Task: estimate the DFT-r2SCAN result for AgSF in P-1.
Answer: ε′(633 nm) 2.5 and imaginary part of the relative permittivity at 633 nm 6.3

Q: What does DFT-r2SCAN give for intermetallic Rh2AuIn in P4/mmm?
A: The ε′(633 nm) is -4.5 and the imaginary part of the relative permittivity at 633 nm is 21.

Q: What does DFT-r2SCAN give for ScRu2GaC (scandium ruthenium gallium carbide) in Cmcm?
A: The ε′(633 nm) is 4.2 and the imaginary part of the relative permittivity at 633 nm is 23.

Q: What does DFT-r2SCAN give for SrYRh4 in F-43m?
A: The ε′(633 nm) is -17 and the imaginary part of the relative permittivity at 633 nm is 19.

Q: What does DFT-r2SCAN give for Ba2NiAgN (barium nickel silver nitride) in P4/mmm?
A: The ε′(633 nm) is 1.2 and the imaginary part of the relative permittivity at 633 nm is 9.1.

Q: What does DFT-r2SCAN give for intermetallic TiPt9Al2 in P4/mmm?
A: The ε′(633 nm) is 12 and the imaginary part of the relative permittivity at 633 nm is 39.

Q: What does DFT-r2SCAN give for TaPd2Pt4 in C2/m?
A: The ε′(633 nm) is -3.8 and the imaginary part of the relative permittivity at 633 nm is 27.

Task: estimate the DFT-r2SCAN result for intermetallic Au14ZnSn in P4/mmm.
Answer: ε′(633 nm) -12 and imaginary part of the relative permittivity at 633 nm 7.1

Q: What does DFT-r2SCAN give for Sb2Sc3Se in Immm?
A: The ε′(633 nm) is 8.1 and the imaginary part of the relative permittivity at 633 nm is 11.

Task: estimate the DFT-r2SCAN result for intermetallic HfZr2Al in P4/mmm.
Answer: ε′(633 nm) 1.0 and imaginary part of the relative permittivity at 633 nm 22

Q: What does DFT-r2SCAN give for intermetallic Y3Au4Ga7 in C2/m?
A: The ε′(633 nm) is -11 and the imaginary part of the relative permittivity at 633 nm is 24.

Q: What does DFT-r2SCAN give for BaPt2Ge (barium platinum germanide) in Pnma?
A: The ε′(633 nm) is -0.38 and the imaginary part of the relative permittivity at 633 nm is 23.

Q: What does DFT-r2SCAN give for Sc2ZrAs2 (scandium zirconium arsenide) in P4/mbm?
A: The ε′(633 nm) is 6.6 and the imaginary part of the relative permittivity at 633 nm is 16.

Q: What does DFT-r2SCAN give for Ca2Rh6B (calcium rhodium boride) in Fm-3m?
A: The ε′(633 nm) is -14 and the imaginary part of the relative permittivity at 633 nm is 15.

Task: estimate the DFT-r2SCAN result for intermetallic Y2Rh4ZnGa3 in P-4m2.
Answer: ε′(633 nm) -3.6 and imaginary part of the relative permittivity at 633 nm 18

Q: What does r2SCAN+rVV10 give for TiSnS2 in P3m1?
A: The ε′(633 nm) is -2.9 and the imaginary part of the relative permittivity at 633 nm is 12.